DFT results

crystal; space group; method; remark; result
AgNi₂Ca₆; Immm; DFT (r2SCAN); -; "3d-projected local density of states at the Fermi level per eV per calcium atom 0.52; 3d-projected local density of states at the Fermi level per eV per nickel atom 0.36; 4d-projected local density of states at the Fermi level per eV per silver atom 0.029"
WTiP₂; P3̄m1; DFT (r2SCAN); -; "density of states at the Fermi level with spin-orbit coupling 0.37 per eV per atom; binding energy per atom relative to free atoms (SOC included) 5.55 eV atom⁻¹"
C₁₈H₁₄F₂N₂Si; P1̄; r²SCAN+rVV10; -; "mean N Bader volume 12.9 Å3; mean H Bader volume 6.5 Å3; mean Si Bader volume 3.5 Å3; mean C Bader volume 11.7 Å3; mean F Bader volume 16.3 Å3"
SrCaVP₂O₈; P1̄; r²SCAN+U; -; "band gap pressure coefficient 21.9 meV/GPa; calculated volumetric deformation potential of the energy gap -1.75 eV; calculated derivative of the smallest direct gap with respect to ln V -1.81 eV; normalized volume derivative of the magnetic moment, (V/M)(dM/dV) 0.12; bulk modulus B 80.1 GPa"
V₂NbSrO₈; P3̄m1; r²SCAN+U; -; "EFG V_zz (Sr) -9.59 ×10²¹ V/m²; η of the EFG at Sr 0.00; magnitude of C_Q(Sr) 70.8 MHz; highest-frequency Sr NQR line 11.8 MHz; EFG V_zz (Nb) -2.09 ×10²¹ V/m²; η of the EFG at Nb 0.00"
Al₂Mg₄La₃; C2/m; DFT (r2SCAN); -; "mean Bader effective charge Q_B of La 0.92 e; mean Bader effective charge Q_B of Mg 0.59 e; mean Bader effective charge Q_B of Al -2.38 e"
Al₃Ga₄Sr; P4/mmm; DFT (r2SCAN); metallic, and in good metals electrons carry most of the heat; "ratio of bulk modulus to shear modulus 2.18; longitudinal speed of sound 4.67 km/s; transverse speed of sound 2.49 km/s; average speed of sound 2.78 km/s; characteristic Debye temperature Θ 301 K; minimum lattice thermal conductivity κ_min 0.71 W/m-K"
AgCoK₂H₆; P3̄m1; hybrid DFT (HSE06); -; "calculated E_g^dir 3.37 eV; calculated E_g (with SOC) 3.37 eV"
AlScLa₂S₆; P2₁/c; DFT (r2SCAN); -; "mean La Bader volume 20.6 Å3; mean Sc Bader volume 9.9 Å3; mean Al Bader volume 4.7 Å3; mean S Bader volume 26.9 Å3"
YbSbO₃; R3̄; DFT (r2SCAN); -; abs(m_spin) on Yb (SOC) 0.81 μB
LiSr2ReN4; P21/m; r²SCAN shifted to the HSE06 gap; -; "photon energy hν at the 1 per micron onset of direct absorption 3.27 eV; calculated offset of the absorption onset above the band gap 0.41 eV; photon energy hν at the 10 per micron onset of direct absorption 3.97 eV; absorption coefficient at 589 nm from direct transitions 0.00 per μm; ideal solar cell efficiency η (thickness L = 0.5 μm, direct absorption) 2.4 %"
Ni₄Nb₅P₄; I4/m; DFT (r2SCAN); -; "Drude plasma energy ħΩ_p 2.41 eV; r.m.s. Fermi speed 2.69 ×10⁵ m/s; product of resistivity and mean free path 23.7 ×10⁻¹⁶ Ω m²; smallest principal plasma frequency 2.31 eV; largest principal plasma frequency 2.61 eV; product of bulk resistivity and mean free path (ρ_0λ) along the optimal axis 20.9 ×10⁻¹⁶ Ω m²"
NpTlRbSe₃; P2₁/m; r²SCAN+rVV10; -; "NN Np–Se separation 2.70 Å; NN Tl–Se separation 3.05 Å; NN Rb–Se separation 3.34 Å"
AlInMgSe₄; I4̄; r²SCAN+rVV10; -; "band gap pressure coefficient 96.8 meV/GPa; calculated volumetric deformation potential of the energy gap -3.46 eV; calculated derivative of the smallest direct gap with respect to ln V -2.21 eV; bulk modulus B 35.7 GPa"
In₂Cs₃Cl₉; R3̄c; r²SCAN+rVV10; -; "elastic shear modulus 10.1 GPa; modulus of elasticity in tension 25.5 GPa; Poisson's ratio ν 0.27; theoretical density 3.79 g cm⁻³; bulk modulus B 18.1 GPa; elastic anisotropy (universal index) 0.25"
C₁₀H₁₆AgF₆N₄P; C2/c; r²SCAN+rVV10; -; cell volume per atom 9.6 A^3/atom
Al₂AuSc; Cmcm; DFT (r2SCAN); -; heat of formation -0.67 eV atom⁻¹
Fe(N2H4)(PO4); Pccn; DFT (r2SCAN); -; "NN N–H separation 1.02 Å; NN P–O separation 1.53 Å; NN Fe–O separation 1.97 Å"
MgBa₂Sb₂; Ibam; r²SCAN+rVV10 shifted to the HSE06 gap; -; "calculated offset of the absorption onset above the band gap 0.08 eV; photon energy hν at the 10 per micron onset of direct absorption 2.00 eV; absorption coefficient at 589 nm from direct transitions 11 per μm; ideal solar cell efficiency η (thickness L = 0.5 μm, direct absorption) 30.0 %"
PdK₃HS₂O₆Cl₂; Cmc2₁; DFT (r2SCAN); -; "band gap pressure coefficient -23.8 meV/GPa; calculated volumetric deformation potential of the energy gap 0.46 eV; calculated derivative of the smallest direct gap with respect to ln V 0.41 eV; bulk modulus B 19.4 GPa"
KLiGa2H8; R-3; DFT (r2SCAN); -; calculated energy band gap 5.48 eV
PuCe₃Li₃Se₈; R3̄m; r²SCAN+rVV10; -; cell volume per atom 26.1 A^3/atom
Ca3Pd2Pt; Cmmm; DFT (r2SCAN); -; "elastic constant C11 104 GPa; elastic constant C12 41.4 GPa; elastic constant C13 56.4 GPa; elastic constant C22 103 GPa; elastic constant C23 56.2 GPa; elastic constant C33 86.2 GPa"
GaZn₂IrSr; P4/mmm; DFT (r2SCAN); -; cell volume per atom 22.2 A^3/atom